Simulation summary

trigonal lithium scandium plutonium chloride LiScPuCl6 [P-31c]; r2SCAN+rVV10; Sc–Cl nearest-neighbor distance: 2.51 Å; Li–Cl nearest-neighbor distance: 2.54 Å; Pu–Cl nearest-neighbor distance: 2.83 Å
tetragonal ZrTi3Pd2 intermetallic [P4mm]; r²SCAN; small-sphere absorption in water over the 400–700 nm range: 15 μm²/μm³; small-sphere absorption in water over the 700–1350 nm range: 3.7 μm²/μm³
orthorhombic Sr6PdAu5 intermetallic [Cmmm]; r²SCAN; reflectivity at 450 nm: 40 %; reflectivity at 550 nm: 45 %; reflectivity at 633 nm: 46 %; reflectivity at 650 nm: 45 %
rhombohedral strontium bismuth tin sulfide SrBi2SnS6 [R3]; r2SCAN+rVV10; Sn–S nearest-neighbor distance: 2.56 Å; Bi–S nearest-neighbor distance: 2.77 Å; Sr–S nearest-neighbor distance: 2.87 Å
tetragonal silver aluminum tin selenide AgAlSnSe4 [I-4]; r2SCAN+rVV10; single-crystal elastic constant C11: 48.4 GPa; single-crystal elastic constant C12: 21.4 GPa; single-crystal elastic constant C13: 32.1 GPa; single-crystal elastic constant C33: 49.4 GPa; single-crystal elastic constant C44: 24.1 GPa; single-crystal elastic constant C66: 18.9 GPa
tetragonal Sc2TaFe intermetallic [P4mm]; r²SCAN; electronic density of states N(EF) with SO coupling: 0.99 per eV per atom; E_coh (SOC): 4.98 eV per atom
hexagonal calcium magnesium silicide Ca5Mg19Si12 [P-62m]; r²SCAN; Mg–Si nearest-neighbor distance: 2.51 Å; Ca–Si nearest-neighbor distance: 3.29 Å
monoclinic lanthanum molybdenum nitride LaMoN3 [Pm]; r²SCAN; ΔHf: -1.1 eV per atom
monoclinic cerium aluminum germanide Ce2AlGe6 [C2/m]; r²SCAN; single-crystal elastic constant C46: -0.6 GPa
LaHfRh [P4/nmm]; r²SCAN; ΔHf: -0.6 eV per atom
orthorhombic IK5O2 [Cmcm]; r2SCAN+rVV10; n(K 3p) per atom summed over filled states: 6.0; band center ε_3p − E_VBM of occupied K states: -13.69 eV; n(O 2p) per atom summed over filled states: 5.4; band center ε_2p − E_VBM of occupied O states: -0.29 eV; n(I 5p) per atom summed over filled states: 5.6; band center ε_5p − E_VBM of occupied I states: -3.63 eV
monoclinic thallium uranium neptunium sulfide Tl3U2NpS6 [C2/m]; r2SCAN+rVV10; V/N: 27 Å³ per atom